Calculations on a N substitutional on Si in orthorhombic distrontium silicide (at the chemical potential limit most favorable to the defect) with r2SCAN with HSE06 band edges yield a defect formation energy at mid-gap of 0.99 eV. Calculations on K on Ba's site in BaMg(CO3)2 (space group R-3) (in the growth that favours it most) with r2SCAN with HSE06 band edges (remark: further charges may be stable) yield a defect formation energy at mid-gap of -0.96 eV. With r2SCAN with HSE06 band edges, we obtain for an O-site vacancy in NASICON-type As3Hf2NaO12 (Wyckoff position 36f (0.01, 0.19, 0.19), at the chemical potential limit most favorable to the defect) (remark: further charges may be stable) a defect formation energy at mid-gap of 0.98 eV. Calculations on a Sb substitutional on Se in pyrite-type MgSe2 (space group Pa-3) (at the chemical potential limit most favorable to the defect) with r2SCAN with HSE06 band edges yield a defect formation energy at mid-gap of 2.55 eV.